| Compound | Space group | Functional | Remark | Maximum zone-center phonon frequency (no LO-TO splitting) [1/cm] |
|---|---|---|---|---|
| TiHfSi2 | Pmmm | DFT-LDA | without LO-TO splitting | 366 |